First-principles data

Compound  Case  Theory  Remark  Result
BaZnF4 (010) (Cmc2_1) with a CuGaTe2 (110) (I-42d) overlayer  -  r²SCAN+rVV10  -  separation work 0.44 J/m2; closest atomic contact across the interface 2.07 Å; interfacial dipole energy 0.90 eV
TiN (001) in contact with tetragonal zirconia-type HfO2 (001)  -  r²SCAN+rVV10  -  interface distance d_int 2.19 Å
I41/amd Mo2N(101) on Cm ScAl3N4(010) [wurtzite (11-20)]  -  r²SCAN+rVV10  this method failed a lab check: work of separation  separation work 3.00 J/m2
VIr3/BAs (001) stack  -  r²SCAN with HSE06 band edges  this method failed its lab check  n-type SBH 1.28 eV; p-type SBH 0.48 eV
ScAlN2 (010) (Pmc2_1) [wurtzite (10-10)] with a BP (100) (F-43m) overlayer  -  r²SCAN+rVV10  -  separation work 2.85 J/m2; closest atomic contact across the interface 1.37 Å; interfacial dipole energy 3.53 eV
Nb5Se4 (100) (I4/m)/AlGaAs2 (100) (P-4m2) [zincblende (110)]  -  r²SCAN+rVV10 with HSE06 band edges  this method failed a lab check: a barrier's change between two metals on one substrate  n-type SBH 1.01 eV; p-type SBH 0.74 eV
TaV2/CdTe (001) stack  -  DFT-r2SCAN  -  interface energy 0.31 J/m2
PbClF (001) (P4/nmm) with a SrSnO3 (010) (Pnma) overlayer  -  r²SCAN+rVV10  -  separation work 0.82 J/m2; closest atomic contact across the interface 2.49 Å; interfacial dipole energy -2.09 eV
Al/Si junction, Al(001) on Si(001), with substitutional Ga on the Si site at the interface  1.69×10¹⁴ per cm²  DFT-HSE06  another sort of site lies lower; an idealized interface; the same calculation in r2SCAN failed its lab check  electron SBH 0.90 eV; barrier height for hole injection from the contact 0.25 eV
Se in place of Ge at the interface of NiGe(001) on Ge(001)  1.03×10¹⁴ per cm²  DFT-r2SCAN  a nearly equal site gives another shift; the contact is strongly strained; an idealized interface; this method failed its lab check  ΔE (substituting for Ge in bulk NiGe, relative to the main interface site) 0.96 eV
TaN (10-10) (P-6m2)/ZnRh2O4 (100) (Fd-3m)  -  r²SCAN+rVV10 with HSE06 band edges  this method failed a lab check: a barrier's change between two metals on one substrate  n-type SBH 1.63 eV; p-type SBH 1.30 eV
CoB (210) (Pnma)/Mg2Sn (110) (Fm-3m)  -  r²SCAN+rVV10 with HSE06 band edges  this method failed a lab check: a barrier's change between two metals on one substrate  n-type SBH -0.02 eV; p-type SBH 0.06 eV